Computed values

Hf3GeO8 (space group I-42m, no. 121), Ge interstitial (Ge_i), growth conditions most conducive to defect formation by r2SCAN with HSE06 band edges (remark: further charges may be stable) -> defect formation enthalpy with the Fermi energy at midgap 6.12 eV